Calculated properties

triclinic BaCu(SO4)2 (space group P-1, no. 2) / r2SCAN / electron effective mass for density of states calculations: 22 m_0 / conduction band effective density of states Nc at 300 K: 2.6e+21 cm⁻³ / E(next same-spin CB) − E(lowest CB): 4.25 eV / effective mass (holes): 12 m_0 / DOS effective mass m*_DOS (holes): 11 m_0 / 300 K effective density of valence-band states NV: 8.7e+20 cm⁻³
monoclinic Bi2GaSe4Cl (space group C2/m, no. 12) / r2SCAN+rVV10 / electron effective mass for density of states calculations: 0.44 m_0 / conduction band effective density of states Nc at 300 K: 7.3e+18 cm⁻³ / energy of the next conduction band above the lowest one: 1.19 eV / effective mass (holes): 0.54 m_0 / DOS effective mass m*_DOS (holes): 1.9 m_0 / 300 K effective density of valence-band states NV: 6.7e+19 cm⁻³
triclinic C7H4AsF7N4S3 (space group P-1, no. 2) / r2SCAN+rVV10 / electron effective mass for density of states calculations: 4.8 m_0 / conduction band effective density of states Nc at 300 K: 2.6e+20 cm⁻³ / energy of the next conduction band above the lowest one: 0.02 eV / effective mass (holes): 4.9 m_0 / DOS effective mass m*_DOS (holes): 4.5 m_0 / 300 K effective density of valence-band states NV: 2.4e+20 cm⁻³
tetragonal CsSrP (space group P4/nmm, no. 129) / r2SCAN+rVV10 / electron effective mass for density of states calculations: 0.56 m_0 / conduction band effective density of states Nc at 300 K: 1.1e+19 cm⁻³ / energy of the next conduction band above the lowest one: 0.06 eV / effective mass (holes): 1.1 m_0 / DOS effective mass m*_DOS (holes): 2.4 m_0 / 300 K effective density of valence-band states NV: 9.2e+19 cm⁻³
orthorhombic Rb5BiO4F2 (space group Amm2, no. 38) / r2SCAN+rVV10 / electron effective mass for density of states calculations: 0.87 m_0 / conduction band effective density of states Nc at 300 K: 2.1e+19 cm⁻³ / energy of the next conduction band above the lowest one: 2.44 eV / effective mass (holes): 7.0 m_0 / DOS effective mass m*_DOS (holes): 12 m_0 / 300 K effective density of valence-band states NV: 1.1e+21 cm⁻³
triclinic TiTa3(PO4)6 (space group P1, no. 1) / r2SCAN+U / electron effective mass for density of states calculations: 8.0 m_0 / conduction band effective density of states Nc at 300 K: 5.7e+20 cm⁻³ / E(next same-spin CB) − E(lowest CB): 0.01 eV / spin splitting between the conduction band edges: 0.01 eV / DOS effective mass m*_DOS (holes): 15 m_0 / 300 K effective density of valence-band states NV: 1.5e+21 cm⁻³
RbYZnS3 (space group Cmcm) / r2SCAN+rVV10 / electron effective mass for density of states calculations: 0.86 m_0 / conduction band effective density of states Nc at 300 K: 2e+19 cm⁻³ / energy of the next conduction band above the lowest one: 0.27 eV / effective mass (holes): 0.93 m_0 / DOS effective mass m*_DOS (holes): 1.5 m_0 / 300 K effective density of valence-band states NV: 4.8e+19 cm⁻³
monoclinic Bi6CoO8(SO4)2 (space group C2, no. 5) / r2SCAN+U / electron effective mass for density of states calculations: 0.94 m_0 / conduction band effective density of states Nc at 300 K: 2.3e+19 cm⁻³ / E(next same-spin CB) − E(lowest CB): 0.11 eV / spin splitting between the conduction band edges: 0.03 eV / effective mass (holes): 6.3 m_0 / DOS effective mass m*_DOS (holes): 5.4 m_0
Ca2FeIrO6 (space group P21/c) / r2SCAN+U / electron effective mass for density of states calculations: 6.7 m_0 / conduction band effective density of states Nc at 300 K: 4.3e+20 cm⁻³ / E(next same-spin CB) − E(lowest CB): 0.00 eV / effective mass (holes): 3.6 m_0 / DOS effective mass m*_DOS (holes): 5.4 m_0 / 300 K effective density of valence-band states NV: 3.2e+20 cm⁻³
W2MoTe4Se2 (space group P3m1) / r2SCAN+rVV10 / electron effective mass for density of states calculations: 1.1 m_0 / conduction band effective density of states Nc at 300 K: 3e+19 cm⁻³ / energy of the next conduction band above the lowest one: 0.70 eV / effective mass (holes): 0.83 m_0 / DOS effective mass m*_DOS (holes): 1.5 m_0 / 300 K effective density of valence-band states NV: 4.7e+19 cm⁻³
Ba4Hf3S10 (space group I4/mmm) / r2SCAN+rVV10 / electron effective mass for density of states calculations: 0.71 m_0 / conduction band effective density of states Nc at 300 K: 1.5e+19 cm⁻³ / energy of the next conduction band above the lowest one: 0.01 eV / effective mass (holes): 1.7 m_0 / DOS effective mass m*_DOS (holes): 2.8 m_0 / 300 K effective density of valence-band states NV: 1.2e+20 cm⁻³
K3Sr2US6 (space group C2/m) / r2SCAN+rVV10 / electron effective mass for density of states calculations: 7.7 m_0 / conduction band effective density of states Nc at 300 K: 5.4e+20 cm⁻³ / E(next same-spin CB) − E(lowest CB): 0.00 eV / spin splitting between the conduction band edges: 0.43 eV / DOS effective mass m*_DOS (holes): 22 m_0 / 300 K effective density of valence-band states NV: 2.5e+21 cm⁻³